Calculated properties

hybrid DFT (HSE06) predicts that monoclinic LaBi3In4O12 [#6] has an average distance between Bi and its 8 nearest neighbours of 2.609 angstrom and an average distance between La and its 8 nearest neighbours of 2.577 angstrom.

hybrid DFT (HSE06) predicts that monoclinic La3BiIn4O12 [#6] has an average distance between Bi and its 8 nearest neighbours of 2.658 angstrom and an average distance between La and its 8 nearest neighbours of 2.604 angstrom.